When tetragonal MoO<sub>2</sub>Se [P4/mmm] (at 15 GPa) is calculated with PBEsol (remark: doubtful), the density of states within about 0.2 eV of the Fermi level is 0.159 states/eV per atom and the mean Fermi velocity is 4.775 10⁵ m/s.

We ran PBE+D3(BJ) on rhombohedral Pt<sub>3</sub>SSe<sub>5</sub> [R3] (+3% biaxial strain in the (0001) plane, other dimensions held) (remark: doubtful) and found that its density of states within about 0.2 eV of the Fermi level is 0.212 states/eV per atom.

We ran GFN1-xTB (tight binding) on orthorhombic PbGe<sub>9</sub> [Imm2] (-4.5% uniaxial strain along [100], other dimensions held) and found that its density of states within about 0.2 eV of the Fermi level is 0.081 states/eV per atom, its energy relative to the unstrained cell is 17.88 meV/atom and its uniaxial stress, positive in tension is -5.082 GPa.

When LaNi2Ge2 [I4/mmm] (+1% uniaxial strain along [001]) is calculated with PBE, the density of states within about 0.2 eV of the Fermi level is 0.805 states/eV per atom.